First-principles data

* BaAg4As2 (R-3m): AM05 density of states within about 0.2 eV of the Fermi level 0.119 states/eV per atom
* barium zinc oxide (#166): HSE06 computed smallest direct gap 4.607 eV
* I$_5$In$_4$Rb (#87), biaxially strained by +2.25% in the (001) plane: LDA computed band gap 1.36 eV
* eta-N$_2$Ti$_3$: r2SCAN lowest optical phonon at the zone centre (negative if imaginary) 154.5 cm⁻¹